formula; symmetry; experimental value; theory; theoretical band gap [eV]
TeO2F2; P21/c, No. 14; -; hybrid DFT (HSE06); 4.15
InRh2Sc; Fm-3m, No. 225; -; DFT (r2SCAN); 0.00
In2S3; Pbcn, No. 60; In2S3 (I41/amd): band gap = 2.1 eV; DFT-PBEsol; 0.41
Al5InZn4S12; P1, No. 1; -; hybrid DFT (HSE06); 4.02
In2Hg5S8; I-4m2, No. 119; -; hybrid DFT (HSE06); 1.36
BiAsO4; C2/c, No. 15; -; DD-RSH-CAM with spin-orbit coupling; 4.37
InCuBaS3; Cmcm, No. 63; -; hybrid DFT (HSE06); 1.50
Zr2ON2; P-3m1, No. 164; -; DD-r2SCANH with spin-orbit coupling; 2.57